First-principles data

formula & space group & case & theory & result \\
\hline
Pt$_{2}$SSe$_{2}$Te & Pm, #6 & - & r2SCAN+D3(BJ) & N(E) within ~0.4 eV of E$_{F}$ 0.232 states/eV per atom \\
Mg$_{2}$CdSe$_{3}$ & Cc, #9 & (010) facet, 6.3 Å thin film & GGA-PBEsol & ionization potential 6.00 eV \\
TmPtP & P-6m2, #187 & - & GGA-PBEsol & formation energy -1.26 eV atom⁻¹ \\
marrite (AgPbAsS$_{3}$) & - & (001) facet, 10.9 Å thin film & HSE & mean distance to the closest neighbouring atom 2.395 Å; slab thickness between the outermost nuclei 9.623 Å; separation of the closest pair of atoms 2.226 Å \\
WMo$_{2}$CrN$_{4}$ & P-6m2, #187 & O-on-N substitution (next to 3 Mo and 3 W), 1 in every 16 substituted & N12 & ΔE$_{sub}$ -0.44 eV \\
Ta$_{2}$NbVN$_{4}$ & P-6m2, #187 & (11-20) facet, 4.3 Å thin film & GGA-PBEsol & work function Φ 4.01 eV \\
La$_{2}$PdZn & P2$_{1}$/m, #11 & neutral La vacancy (next to 3 Pd and 4 Zn), 32-atom supercell & r²SCAN & average displacement of first-nearest-neighbor atoms away from the defect site 0.128 Å; maximum change in position of a host atom 0.425 Å \\
ordered Ba$_{0.2}$Sr$_{0.8}$O & C2/m, #12 & - & MACE-MPA-0 (machine-learned potential) & formation energy -2.79 eV atom⁻¹ \\